Simulation summary

Calculations on Al6P5As in C222 with TPSS yield a ΔEf of -0.62 eV/atom.
Calculations on the (001) surface of tetragonal Mn2Ge in I4/mmm (6.1 Å film) with HSE06 yield a computed band-gap energy of 0.00 eV.
With r²SCAN+rVV10, we obtain for orthorhombic K2PtSb2 in Cmcm a computed band-gap energy of 0.43 eV.
Calculations on a neutral Tl vacancy in Tl3BO3 in P63/m (28-atom cell, from the pure elements) with SevenNet-l3i5 (machine-learned potential) yield a formation energy E_f of 1.02 eV.
Calculations on cubic MnAl in Pm-3m with HSE12s yield a magnetic moment per atom of 1.88 Bohr magnetons per atom.
Calculations on a neutral Rh vacancy defect in rhombohedral Ta3V3Rh2 in R32 (32-atom cell) with r²SCAN yield a mean outward relaxation of the nearest neighbours around the defect of 0.000 angstrom and a maximum change in position of a host atom of 0.071 angstrom.
With r²SCAN, we obtain for neutral H at an interstitial site in rhombohedral RbLi2InCl6 in R-3 (30-atom cell, from the pure elements) a formation energy E_f of 2.02 eV.
Calculations on trigonal NiAgCu4 in P-3m1 with r²SCAN yield an atomic volume of 12.3 A^3/atom.
With HSE06+D3, we obtain for a sheet of TeAsI in P21/m (1 layer) a cleaving energy of 0.18 J/m^2.
Calculations on Cu substituting for Ag in CaAg2O4 in I41/a (1 in 8) with LDA (remark: doubtful: it includes the strain energy of another functional's geometry) yield a substitution energy E_sub of -0.97 eV.
With r²SCAN+rVV10, we obtain for a neutral Ti vacancy defect in tetragonal BaCa2Ti2H14 in I4/mmm (38-atom cell) a computed maximum gap around the Fermi energy of 1.841 eV and a computed energy gap between occupied and unoccupied states of 1.841 eV.
With PBEsol+DMFT, we obtain for hexagonal Fe3Ge a maximum PM-phase persistent d-shell moment of 1.321 μ_B, a largest instantaneous d-shell magnetic moment of 2.113 μ_B and a QP mass enhancement of 3.309.
Calculations on the (100) surface of tetragonal MgLaSn in P4/nmm (18.4 Å film) with LDA yield a work function φ of 3.57 eV.
Calculations on orthorhombic Ag2SnSSe2 in Cmc2_1 with PET-MAD-S 1.6 (machine-learned potential) yield a bulk elastic modulus of 40 GPa.
With PBEsol, we obtain for rhombohedral Zr2WVC4 in R3m a lowest optical-branch frequency at the BZ center (negative for an imaginary mode) of 101.3 cm⁻¹.
With PBEsol+DMFT, we obtain for the (100) surface of tetragonal YRuZn2 in I4/mmm (4.0 Å film) a computed band-gap energy of 0.00 eV.